1. a-InZnO (In:Zn = 5:1), In atom (bonded to 5 O; 3.82 Å from the defect) at an O vacancy (charge +2; the missing O was bonded to 1 In and 2 Zn; nearest metals Zn at 2.0 Å, Zn at 2.1 Å, In at 2.3 Å, Zn at 3.2 Å and In at 3.6 Å): r2SCAN (remark: such values missed their lab check, which had only other elements; a learned potential made the glass) ¹¹⁵In quadrupolar coupling constant C_Q -177 MHz, electric field gradient asymmetry parameter 0.59
2. non-crystalline In–Ga–Zn oxide with [In]:[Ga]:[Zn] = 5:1:3, In atom (bonded to 6 O at 2.13 to 2.49 Å), defect-free, quenched sample 5: r2SCAN (remark: such values missed their lab check, which had only other elements; a learned potential made the glass) ¹¹⁵In quadrupolar coupling constant C_Q 140 MHz, electric field gradient asymmetry parameter 0.17
3. a-InZnO (In:Zn = 1:1), In atom (neighbours O at 2.13, 2.14, 2.19, 2.23 and 2.29 Å; H at 1.95 Å; nearest metal Zn at 3.12 Å; 1.94 Å from the defect) at an O vacancy holding two H (charge 0; as two H on metals; the missing O was bonded to 3 In; nearest metals In at 1.9 Å, In at 2.3 Å, In at 2.4 Å, Zn at 3.2 Å and Zn at 3.3 Å): LAK on r²SCAN geometries (remark: such values missed their lab check, which had only other elements; a learned potential made the glass; includes a lasting rearrangement of the glass) ¹¹⁵In quadrupolar coupling constant C_Q 165 MHz, electric field gradient asymmetry parameter 0.18
4. a-InGaO (In:Ga = 2:1), In atom (neighbours O at 2.07, 2.09, 2.16, 2.23, 2.37 and 2.55 Å; nearest metal Ga at 3.20 Å; 3.06 Å from the defect) at interstitial H (charge +1; as a hydroxyl; nearest metals In at 2.5 Å, In at 2.5 Å, In at 2.8 Å, In at 3.0 Å and In at 3.1 Å): HSE06 on r²SCAN geometries (remark: such values missed their lab check, which had only other elements; a learned potential made the glass; the sign means little, as η is near 1) ¹¹⁵In quadrupolar coupling constant C_Q 315 MHz, electric field gradient asymmetry parameter 0.90